r2SCAN on HSE06 geometries run on monoclinic hafnia, Ru_Hf defect, charge -3, spin 1/2, about C1 symmetry, nucleus: Hf with 7 O at 2.07 to 2.33 Å and 1 Ru at 2.67 Å, 2.67 Å from the atom with the most spin (remark: hardly checked against measurements for such a metal; this charge is never the stable one; the isotropic part lacks core polarization) finished: isotropic hyperfine coupling constant of ¹⁷⁷Hf = -4.12 MHz, ¹⁷⁷Hf dipolar HFC A_dip (A∥ = A_iso + 2A_dip) = -0.31 MHz